AgCu5P (P4/mmm, No. 123), under biaxial strain of -1.2% in the (100) plane; MACE-MPA-0 (machine-learned potential); energy relative to the unstrained structure 1.639 meV atom⁻¹; mean in-plane stress σ_∥ (positive = tensile) -1.655 GPa
Cu3Ni3Sn2 (Pm, No. 6), under biaxial strain of +2.4% in the (010) plane; PBEsol+DMFT; largest long-lived d-shell local moment in the paramagnetic state 0.087 μB; largest instantaneous d-electron local moment 0.970 μB; quasiparticle mass enhancement 1/Z 1.313
Ti5Mo4 (P-3m1, No. 164), under biaxial strain of -1.2% in the (10-10) plane; HSE03; average volume per atom 15.8 Å³/atom
Ga3AlNP3 (Pmm2, No. 25); r²SCAN; enthalpy of formation -0.54 eV atom⁻¹
TaW5Mo (Fmm2), -4.5% biaxial strain in the (001) plane; r²SCAN+SOC; density of states within about 0.2 eV of the Fermi energy 0.391 states/eV per atom
LuIn2 (P6/mmm, No. 191); MACE-MPA-0 (machine-learned potential); bulk elastic modulus 53 GPa
MoOBr2 (C2/m, No. 12), under 6 GPa; r²SCAN+rVV10; lattice parameter along the a axis 12.69 angstrom; unit cell dimension b 3.738 angstrom; lattice parameter c 6.695 angstrom; density 5.907 g/cm3; ⟨d_NN⟩ 2.207 angstrom; smallest first-neighbour distance of oxygen 1.869 angstrom
Co2AuSn (P4/mmm), +2% biaxial strain in the (100) plane; MVS; density of states within about 0.2 eV of the Fermi energy 1.254 states/eV per atom; average electron speed at the Fermi level 2.402 10⁵ m/s; near-E_F spin polarization -71.54 %; maximum site-projected spin moment 1.527 μB
La2FeCoO6 (R-3), -0.75% uniaxial strain along [0001]; PET-OMat-S+D3(BJ) (machine-learned potential); energy relative to the unstrained structure 0.471 meV atom⁻¹; uniaxial stress σ (positive in tension) -1.761 GPa
InScZnO4 (R3m, No. 160); r²SCAN; average volume per atom 12.7 Å³/atom
YNi (P6_3/mmc, No. 194); r²SCAN; density of states within about 0.2 eV of the Fermi energy 0.537 states/eV per atom
MnCo2In (Fm-3m, No. 225), cell parameters taken from MnCo2Al; PBEsol+SOC; density of states within about 0.2 eV of the Fermi energy 0.582 states/eV per atom; maximum site-projected spin moment 2.650 μB; max. abs. orbital moment on a single atom 0.019 μB